Computed values

- Hf3ZrO8 [P-4m2], +2% biaxial strain in the (100) plane: PET-MAD-S 1.6 (machine-learned potential) strain energy per atom 8.112 meV atom⁻¹, average in-plane stress (tensile positive) 5.444 GPa
- trigonal ordered CdS0.5Se0.5 [P3m1], +2.25% (11-20) biaxial strain: MACE-MPA-0+D3(BJ) (machine-learned potential) strain energy per atom 5.714 meV atom⁻¹, average in-plane stress (tensile positive) 1.548 GPa